| formula | space group | functional | shear elastic modulus [GPa] | modulus of elasticity in tension [GPa] | Poisson ratio | D_calc [g/cc] | bulk modulus [GPa] | universal anisotropy index (5G_V/GR + KV/KR − 6) |
|---|---|---|---|---|---|---|---|---|
| tetragonal SmCuGa3 | I4mm | r2SCAN | 48.0 | 123 | 0.28 | 7.81 | 93.2 | 0.52 |